According to DFT-r2SCAN, tetragonal TaRh [P4/nmm, #129] has an E_form of -0.45 eV per atom.